First-principles data

Q: What does r²SCAN+rVV10 give for a (304) slab of MgCa₂Te₃ (No. 36)?
A: The surface energy is 0.62 J/m2.

Q: What does DFT-r2SCAN give for a (10-1) slab of Bi₂Ca₂O₇ (No. 15) (remark: may be polar)?
A: The surface energy is 1.00 J/m2.